First-principles data

r2SCAN gives a (100) slab of Au6Zr2Sc [C2/m, #12] (8.6 Å film) an E_surf of 1.82 J/m2.

r2SCAN predicts that a (010) slab of Al4Cu5Co [C2/m, #12] (4.0 Å film) has a spin polarization near the Fermi level of -11.07 % and a maximum local spin moment of 1.764 μ_B.